Computed values

Si-H bond scission in Si(SiH$_{3}$)F$_{2}$-H by HF$_{2}$⁻ and NH$_{4}$⁺ in aqueous solution (model of silicon) (3 further explicit waters, etchant at 1 mol/L, its parts already together, associative path) was studied in ωB97M-V/C-PCM//B3LYP-D4 (remark: this method missed its lab check), where its free energy of the pre-reaction complex with respect to the isolated reactants at 25 °C equals 23.6 kJ/mol, its G$_{rel}$ of the 1st intermediate (adduct, T = 25 °C, referenced to separated reactants) equals -1.0 kJ/mol, its Gibbs free energy of TS2 (Si–F bond formation with H transfer) relative to the separated reactants at 25 °C equals 36.5 kJ/mol, its ΔG of the second intermediate vs. separated reactants (adduct, 25 °C) equals 37.0 kJ/mol, its relative Gibbs energy of transition state 3 (separated reactants = 0), Si–H bond cleavage and H transfer, 25 °C equals 42.3 kJ/mol and its ΔG$_{PC}$ relative to isolated reactants (T = 25 °C) equals -115.6 kJ/mol. Within RPBE on r2SCAN geometries, a gold substitutional on titanium in cubic TiRu [Pm$\bar{3}$m, #221] (rich limits set by the pure elements or spontaneous vacancies, ignoring other compounds) (remark: not checked against measurements; may not be converged with the cell's size) is found to have a heat of solution of bulk gold at the Ru-rich limit of 0.66 eV and a heat of solution of bulk gold at the Ti-rich limit of 2.14 eV. RhH(CO)$_{4}$ adsorbed on Rh(111) already carrying 10.2 O adatoms per square nanometre (1.57 nm² cell) was studied in rev-vdW-DF2 (remark: it may split as it lands), where its q$_{ads}$ (Bader) equals 0.02 e, its ΔWF on adsorption equals -0.46 eV and its harmonic ν$_{max}$ of the adsorbate equals 2089 cm⁻¹. One He atom in Ta$_{3}$N$_{5}$ with an amorphous structure (at one cell's bottleneck, in a ring of 5 Ta and 5 N atoms, centred 1.65 Å from the nearest atom of the undisturbed glass, closest contact He to Ta 2.02 Å) was studied in rev-vdW-DF2 on r2SCAN+rVV10 geometries (remark: not checked against measurements; a learned potential made the glass; bonds of the glass change), where its gas permeation barrier, taken as the maximum insertion energy along the easiest path through the glass with respect to the free gas equals 1.88 eV and its percolation barrier for diffusion through the glass, measured from the deepest site equals 1.73 eV. interstitial H in amorphous SnO2 (mean over sites) was studied in HSE (remark: a learned potential made the glass; not checked against measurements; the RPA puts such levels lower in energy; some of its traps are shallow in r2SCAN, and may ionise in a larger cell), where its transition level ε(+1/-1) measured down from the CBM equals -0.84 eV and its energy separation E$_{C}$ − E$_{T}$ for the +1/-1 transition, each charge state having made any downhill hop equals -0.85 eV. Within r2SCAN molecular dynamics, one impact of a neutral 50 eV Ar atom on bare W(110) slab (incident at 75° from the normal, on a line that passes 1.79 Å from W at the top and 1.24 Å from W at the top, slab at 0 K, depths below the host's highest atom, negative above it) (remark: one trajectory, not a mean) is found to have a projectile depth d(t = 0.8 fs) of -4.28 angstrom, a projectile depth d(t = 5 fs) of -4.12 angstrom, a projectile depth d(t = 9.2 fs) of -3.95 angstrom, a projectile depth d(t = 13.4 fs) of -3.78 angstrom, a projectile depth d(t = 17.6 fs) of -3.61 angstrom and a projectile depth d(t = 21.8 fs) of -3.44 angstrom. The nearest metal to an H on metal at an O vacancy holding one H (charge -1; with two electrons trapped on metals) in amorphous 3:1:2 indium-gallium-zinc oxide was studied in LAK ΔSCF on r2SCAN geometries (remark: not checked against measurements; a learned potential made the glass; without the cell's charged background, about 0.2 eV higher per unit of positive charge; most sites may ionize in a larger cell; some sites aren't minima in HSE06; some sites include a lasting rearrangement of the glass; most sites are probably less stable than at charge +1), where its site-averaged In 3d CLS (7 In sites, site BE minus mean In BE in the defect-free film) equals -0.04 eV, its In 3d binding energy minus its mean value in the defect-free film (minimum over 7 In sites) equals -0.23 eV, its In 3d core-level binding energy shift relative to the In average in the defect-free film (maximum over 7 sites where the atom is In) equals 0.19 eV, its average In 3d binding energy of the 4 sites bonded to 4 O and 1 H minus the average for In in the defect-free film equals -0.05 eV and its average In 3d binding energy of the 3 sites bonded to 5 O and 1 H minus the average for In in the defect-free film equals -0.02 eV. An O atom (bonded to 3 Ga; 2.43 Å from the defect) at an O vacancy holding one H (charge +1; as H on metal; the missing O was bonded to 3 Ga; nearest metals Ga at 1.7 Å, Ga at 2.3 Å, Ga at 2.5 Å, Ga at 2.9 Å and Ga at 3.3 Å) in amorphous Ga-Zn-O with Ga:Zn = 5:1 was studied in r²SCAN (remark: such values missed their lab check; a learned potential made the glass; the sign means little, as η is near 1), where its ¹⁷O quadrupole coupling constant (C_Q) equals 4.90 MHz and its quadrupolar asymmetry equals 0.97. Within PBE0-D3(BJ)//ωB97X-D3(BJ), gas-phase dissociative electron capture by [WOCl$_{4}$(py)] producing [WOCl$_{4}$]⁻ and neutral pyridine (py: pyridine) (remark: not checked against measurements) is found to have a thermochemical reaction threshold ΔE(0 K) of -2.56 eV. Within r2SCAN on HSE06 geometries, a defect pair of a nitrogen substitutional on oxygen and a hydrogen interstitial defect in hexagonal lanthanum oxide [P$\bar{3}$m1, #164] (charge -1, spin 1/2, on the O site with 6 La at a mean 2.73 Å, about C3v symmetry, nucleus: La with 7 O at 2.30 to 2.78 Å, 4.6 Å from the atom with the most spin, mean of 3 alike) (remark: hardly checked against measurements for such a metal; this charge is never the stable one; the orbital term is left out, and may be large; the isotropic part lacks core polarization) is found to have an isotropic part of the ¹³⁹La hyperfine tensor of 16.2 MHz and a b(¹³⁹La) (A∥ = a$_{iso}$ + 2b) of -0.34 MHz. Within PBEsol on r2SCAN+rVV10 geometries, perovskite PbTiO3 ((111) film at -2% biaxial strain, space group P1, pseudocubic axes a ≤ b ≤ c) (remark: not checked against measurements; functionals give different space groups; one mode may be slightly unstable) is found to have a mean Z*$_{aa}$(Pb) of 3.80 e, an average Born effective charge of Pb along the b axis of 3.79 e, a mean lead Born dynamical charge along c of 3.67 e, a mean Z*$_{aa}$(Ti) of 6.29 e, an average Born effective charge of Ti along the b axis of 6.24 e and a mean titanium Born dynamical charge along c of 5.86 e. ZnO:Mo (P63mc, [Mo] = 2.6×10²¹ cm⁻³, 6.25% of Zn sites) (periodic array of neutral dopants, at the undoped r2SCAN lattice, site symmetry m, no spin-orbit coupling) was studied in r²SCAN (remark: the same calculation in HSE06 missed its lab check; another form is close in energy, and other methods may prefer it), where its rigid-band blue shift of the absorption edge of the undoped host at the same electron density equals 1.998 eV, its optical effective mass m*$_{opt}$ from rigidly filling the undoped host's conduction band with as many electrons equals 0.584 mₑ and its unscreened plasma energy of the undoped host in the rigid-band approximation at the same electron concentration equals 2.50 eV. The etch step (*Si)GeBr3 + HBr(g) → *SiH + GeBr4(g) (HBr breaking the last Ge-Si back bond) on H-covered Si(111) with one adatom bound to each topmost Si (1.15 nm² cell) was studied in transition-state theory on r2SCAN+rVV10 (remark: this method missed its lab check on barriers), where its decadic logarithm of the barrier-crossing frequency per vacant site in s⁻¹ from the gas at 1 Torr and 25 °C equals -28.2, its decadic logarithm of the barrier-crossing frequency per vacant site in s⁻¹ from the gas at 1 Torr and 250 °C equals -14.8, its decadic logarithm of the barrier-crossing frequency per vacant site in s⁻¹ from the gas at 1 Torr and 600 °C equals -7.6, its log10 of the rate constant in s⁻¹ for reaction from the adsorbed state at 25 °C equals -22.4 and its log10 of the rate constant in s⁻¹ for reaction from the adsorbed state at 250 °C equals -7.6. Within DD-r2SCAN, Li on Ga's site next to Mn on Ga's site in wurtzite GaN [P63mc] (in its lowest form at each charge) (remark: not checked against measurements) is found to have a defect relaxation volume in charge state -2 at E$_{F}$ = E$_{VBM}$ of 3.6 Å³, a relaxation volume at charge -2, Fermi level at the bottom of the conduction band of -8.4 Å³, a change in formation energy per unit tensile biaxial strain in the (001) plane for charge state -2 with the Fermi level at the valence band maximum of -49 meV/%, a rate of change of the formation energy with uniaxial-stress tensile strain along [100], q = -2, Fermi energy at the valence band edge, lowest value over orientations of -29 meV/% and a strain coefficient of the formation energy (tension positive) for uniaxial loading along [100] with free lateral relaxation, most positive over orientations, charge -2, Fermi level at E$_{V}$ of -10 meV/%. Within PBEsol ΔSCF on r2SCAN geometries, Na on Zn's site next to S on O's site in wurtzite ZnO [P63mc] (charge +1, atom: S with 1 O at 1.73 Å, 2 Zn at 2.29 Å and 1 Na at 2.68 Å, part of the defect) (remark: such values missed their lab check, which had only other elements) is found to have a S 2p core-level shift with respect to S_O in the 0 charge state of 1.84 eV. Ru$_{35}$W$_{65}$ as a non-crystalline solid (melt-quenched) was studied in GGA-PBEsol (remark: one sample is partly crystalline; a learned potential made the glass), where its characteristic distance from Ru to its nearest Ru neighbour equals 2.62 angstrom, its typical d(Ru–nearest W) equals 2.53 angstrom and its characteristic distance from W to its nearest W neighbour equals 2.61 angstrom. a near-interface V_O–N defect in an a-HfO$_{2}$/ML WS$_{2}$ stack (1.1 Å into the amorphous HfO2 from interface 1) was studied in HSE06+D3(BJ) (remark: one site in one model; the defect moves or rebonds away from this site; a lower structure may be missing; not checked against measurements), where its E$_{b}$(N) at constant q = +2 (vs. free N atom, E$_{b}$ > 0 means bound) equals 1.63 eV, its energy released on binding a free N atom, Fermi level at the valence band maximum of monolayer WS$_{2}$ equals 2.07 eV, its atomic N binding energy (positive if bound), E$_{F}$ at mid-gap of single-layer WS$_{2}$ equals 2.51 eV and its E$_{b}$ relative to an isolated N atom (positive if bound), E$_{F}$ at the conduction-band minimum of monolayer WS$_{2}$ equals 4.38 eV. The open step edge parallel to [11$\bar{2}$] between (111) terraces of cobalt disilicide (CoSi$_{2}$) (fluorite structure, unreconstructed, one layer high) was studied in r2SCAN+rVV10 on rescaled PBEsol geometries (remark: this method missed its lab check), where its step energy per unit length relative to that of the close-packed B step (triangular microfacet), as a ratio equals 1.17 and its isolated-step energy per unit length (extrapolated from terrace widths of 5.6 to 13.1 Å) equals 205.5 meV/Å. Al on Hf's site next to Ta on Hf's site in monoclinic HfO2 [P21/c] (charge -1, spin 1/2, about C1 symmetry, nucleus: Ta with 7 O at 2.02 to 2.23 Å, part of the defect and with the most spin) was studied in HSE, where its spin density integrated over the atom's Voronoi cell equals 0.656 electrons, its s-orbital spin population in the atom's PAW sphere equals 0.077 electrons, its PAW-sphere p spin population of the atom equals 0.002 electrons, its d-projected spin magnetization within the atom's PAW sphere equals 0.645 electrons and its f-orbital spin population in the atom's PAW sphere equals 0.001 electrons. The band of the antisymmetric Si-O stretch of O bonded to two Al and Si (mixed with the rock of CH3 bonded to Si; one mode per cell) at the reacting site after the step O-H* + O-SiMe2(NMe2)* → (O)2SiMe2* + HNMe2 (earlier: SiMe2(NMe2)2 binds at O-H and loses NMe2 as HNMe2) on hydroxylated α-Al$_{2}$O$_{3}$(0001) (15.3 bridging OH/nm²) (1.4 nm² cell) was studied in rev-vdW-DF2 (remark: not checked against measurements; the product may have lower forms), where its per-cell infrared absorption intensity for light polarized normal to the surface equals 38 km/mol. Within r²SCAN, an ordered alloy formed by replacing 1 out of every 8 P atoms with Bi in indium phosphide (InP) [F$\bar{4}$3m, #216] (neutral In8P7Bi cell of symmetry F-43m, in tension along [111], other stresses relaxed) (remark: on a coarse k-mesh that may miss the band edges) is found to have an E$_{g}$ at the highest stress reached in r2SCAN (highest filled to lowest empty state, 0 if the impurity supplies carriers) of 0.00 eV. Rh(Me-amd) adsorbed on Si-terminated MnP-type RhSi(011) (axes b < a < c) precovered with 15.2 Si per nm² (1.58 nm² cell, Me-amd: N,N'-dimethylacetamidinate) was studied in rev-vdW-DF2 (remark: this method missed its lab check on clean surfaces), where its E$_{f}$ (vs. Rh(s), CH$_{4}$(g), NH$_{3}$(g), H$_{2}$(g)) equals 1.88 eV and its adsorption energy difference from the bare surface (positive if weaker) equals -1.13 eV. substitutional Mg on an Ga site with added H near the amorphous SiO$_{2}$/amorphous InGaZnO$_{4}$ interface (2.7 Å into the amorphous InGaZnO4 from interface 1) was studied in r²SCAN (remark: one site in one model; one charge is only metastable; the glass itself may hold the carrier; involves a charge at which the stack's own anions bond to each other; the same calculation in HSE06 missed its lab check), where its (+2/0) charge transition level above the VBM of amorphous InGaZnO$_{4}$ equals -0.12 eV. Within r²SCAN, a Ga atom (bonded to 4 O; 3.75 Å from the defect) at an O vacancy with one H 2.2 Å away (charge -1; as H on metal; the missing O was bonded to 2 Ga and 1 Zn; the metals nearest to the vacant site are Ga at 1.2 Å, Zn at 1.9 Å, Ga at 2.4 Å, Ga at 2.7 Å and Zn at 3.1 Å) in amorphous Ga-Zn-O with Ga:Zn = 2:1 (remark: not checked against measurements; a learned potential made the glass; metals trap two of the electrons; without the cell's charged background, about 0.2 eV higher per unit of positive charge; with the core hole its sign may differ) is found to have a Ga 1s BE shift (initial state only) vs. mean Ga BE of the defect-free film of 0.12 eV and a Ga 1s BE shift (initial state only, same atom, defective minus pristine) of 0.30 eV. A Ga atom (bonded to 4 O at 1.76 to 1.99 Å) in amorphous In-Ga-Zn oxide (In:Ga:Zn = 1:4:1) (defect-free, quenched sample 7) was studied in LAK on r2SCAN geometries (remark: such values missed their lab check; a learned potential made the glass; the sign means little, as η is near 1), where its C_Q(⁷¹Ga) equals -36.0 MHz. Within GGA-PBEsol, S at a (11$\bar{2}$3)[1$\bar{1}$00] STGB in hcp Ru (1.21 solute atoms per nm²) (remark: the same calculation in r2SCAN missed its lab check) is found to have a most negative segregation energy among the sites, from the most stable site in bulk Ru (negative = attractive) of -2.15 eV. A defect pair of a silicon substitutional on boron and the boron vacancy in h-boron nitride [P6$_{3}$/mmc, #194] (at the measured lattice, charge -3, spin 1/2, about C1 symmetry, nucleus: B with 4 N at 1.54 to 1.57 Å, 2.94 Å from the atom with the most spin) was studied in HSE (remark: in a test radical the isotropic part was over 25% off the all-electron value), where its isotropic hyperfine parameter a for ¹¹B equals 24.3 MHz and its axial part b of the boron-11 hyperfine tensor (where A∥ = a + 2b) equals 3.04 MHz. the gas-phase ion-pair formation e⁻ + ZrH(vinyl)3 → ZrH(vinyl)2⁺ + C2H3⁻ + e⁻ was studied in ωB97M-V//ωB97X-D3(BJ) (remark: not checked against measurements), where its thermochemical reaction threshold ΔE(0 K) equals 8.93 eV. Within HSE, Sr on Ga's site in β-Ga2O3 [C2/m] (charge 0, spin 1/2, on the Ga site with 6 O at a mean 2.00 Å, about C1 symmetry, nucleus: Ga with 6 O at 1.93 to 2.08 Å, 3.25 Å from the atom with the most spin) (remark: a lower, rearranged state exists; the isotropic part lacks core polarization) is found to have a ⁶⁹Ga isotropic hyperfine coupling of -27.3 MHz and a Ga-69 dipolar hyperfine constant A$_{dip}$ (A∥ = A$_{iso}$ + 2A_dip) of 0.35 MHz. Within rev-vdW-DF2 with HSE06 band edges, an iridium substitutional on magnesium in cubic ordered Mg$_{0.125}$Zn$_{0.875}$Se [F$\bar{4}$3m, #216] (an ordered alloy, with the pure elements as reservoirs) (remark: not checked against measurements) is found to have a formation energy for E$_{F}$ in the middle of the band gap of 4.83 eV and an energetically most favorable charge state, Fermi level halfway between VBM and CBM of 0.00 e. Within r²SCAN, grain-boundary Si in fcc Cu (Σ9 asymmetric tilt, planes (111)/($\bar{1}$$\bar{1}$5), axis [1$\bar{1}$0]) (substituting on the most compressed Cu site, one solute atom per 1.00 nm²) (remark: this method missed its lab check) is found to have an E$_{seg}$ relative to a substitutional site in bulk Cu (negative if bound) of -0.22 eV. polar orthorhombic (Pca21) HfO$_{2}$ with Y on 6.25% of the cation sites and Mo on 3.12% of the cation sites (stress-free, one quasi-random Hf29Y2MoO64 cell, uniform polarization reversal through the tetragonal structure) was studied in r2SCAN+rVV10, where its transition-state cell volume normalized per cation site equals 33.59 Å³ and its theoretical band gap (at the transition state) equals 2.48 eV.